Compound & Space group & Method & Remark & net magnetization [μ_B/atom] \\
\hline
HgTaS₂ & P-6m2 & GGA-PBE & - & 0.00 \\
La₂MgTe₄ & Fd-3m & r²SCAN & - & 0.00 \\
orthorhombic platinum silicide & - & r²SCAN & - & 0.00 \\
Ag₃RhCl₆ & P-31c & r²SCAN & - & 0.00 \\
Th₂PbN & P4/nmm & r²SCAN & - & 0.00 \\
ScRu2 & P63/mmc & r²SCAN & - & 0.00 \\
LiNb₃O₄ & P-4m2 & r²SCAN & the magnetic order is undecided & 0.00 \\
CdBe₁₅S₁₆ & I-43m & r²SCAN & - & 0.00 \\